| Compound | Symmetry | System | Theory | Remark | Result |
|---|---|---|---|---|---|
| rhombohedral intermetallic LaAg₂Zn | R-3m | neutral zinc monovacancy (VZn), 32-atom cell, μi = μi(pure element) | PBEsol | - | formation energy 1.19 eV |
| AgCu4 | P4/mmm | - | EAM (force field) | - | average volume per atom 13.0 Å3/atom |
| tetragonal BaZn₂AsSb(100) slab | P4/nmm | 9.7 Å thin film | HSE06 | doubtful | density of states within about 0.2 eV of the Fermi energy 0.226 states/eV per atom |
| YNiAlGa | Cmc21 | - | LDA | doubtful: it includes the strain energy of another functional's geometry | formation energy from the elements -0.69 eV atom⁻¹ |
| orthorhombic Zr₂MoSi₆ (zirconium molybdenum silicide) | C222 | neutral molybdenum antisite on the silicon site (MoSi) (next to 1 Mo, 5 Si and 4 Zr), 36-atom cell, μi = μi(pure element) | HSE06 | doubtful: it includes the strain energy of another functional's geometry | formation energy 2.58 eV |
| monoclinic In₄AsP₃S₄ | Cm | - | PBEsol | - | average distance between As and its 3 nearest neighbours 2.550 Å; average distance between P and its 3 nearest neighbours 2.422 Å |
| monoclinic IrPt₂PdSi₄ (iridium platinum palladium silicide) | Pm | - | r2SCAN | - | density of states within about 0.4 eV of the Fermi energy 0.221 states/eV per atom |
| orthorhombic BeGeN₂(100) slab | Pna2₁ | 12.9 Å thin film | optB86b-vdW | - | IP 5.67 eV |
| monoclinic K₄ThO₄ (potassium thorium oxide) | C2/m | (010) face, 7.5 Å thin film | HSE06 | - | IP 3.39 eV |
| orthorhombic AgGaO₂ (silver gallium oxide) | Pna2₁ | - | r2SCAN | - | formation energy from the elements -1.33 eV atom⁻¹ |
| MgZn2Se2Te | P3m1 | neutral Zn vacancy (site 2 of 4), 48-atom cell | r2SCAN | - | mean radial displacement of the defect's first coordination shell (positive outward) -0.081 Å; maximum host-atom displacement Δr_max 0.281 Å |
| orthorhombic intermetallic WIrRh₂ | Amm2 | molybdenum substitutional on tungsten (MoW) (site 2 of 2), substitution level 1/8 | HSE06 | - | ΔE_sub 0.18 eV |
| rhombohedral Cd₅ZnS₅Se | R3 | bromine substitutional on sulfur (BrS) (site 3 of 3), substitution level 1/10 | r2SCAN | - | lattice parameter along the a axis 7.224 Å; unit cell dimension c 20.50 Å; ⟨d⟩ from the doped site to its 4 NNs 2.877 Å; relative change in volume per atom 3.402 % |
| Li4ScIn3Te8 | C2/m | - | HSE06 | - | D_calc 5.582 g cm⁻³; mean nearest-neighbour distance 2.921 Å; lattice parameter along the a axis 13.78 Å; unit-cell edge length b 8.484 Å; unit cell dimension c 9.957 Å; interaxial angle β in the conventional cell 132.7 deg |
| rhombohedral CaYPS | R3m | - | HISS | - | average volume per atom 23.3 Å3/atom |
| orthorhombic ZrNbFe₂As₂ (zirconium niobium iron arsenide) | Pmn2₁ | - | r2SCAN | - | D_calc 8.557 g cm⁻³; mean nearest-neighbour distance 2.460 Å; lattice parameter along the a axis 3.811 Å; unit-cell edge length b 6.389 Å; unit cell dimension c 7.103 Å; average distance between As and its 9 nearest neighbours 2.565 Å |